Computed values

## Ba₃Sb₂P₄O₁₆ (C2/c)
r²SCAN results
mean atomic volume: 15.0 Å³/atom

## Si19Te8 (R3c)
r²SCAN results
mean atomic volume: 21.7 Å³/atom